{"compound": "amorphous SiO2 with 4.1 OH per nm²", "system": "C atom (in C4H11OSi; bonded to 2 H, O and C) of the adsorbed product of the step O-H* + SiMe3(OEt) → O-SiMe2(OEt)* + CH4, coverage 0.69 per nm²", "method": "r2SCAN on r2SCAN+rVV10 geometries", "remark": "one small patch, and a learned potential made the glass; the surface is metastable, as it has a lower form; the product may have lower forms", "Bader charge of C (ground state) [e]": 0.47, "Bader charge of C (with the core hole, counting its charge) [e]": -0.60, "adsorbate's gain of Bader electrons with the core hole (which overstates the charge transfer)": 0.07}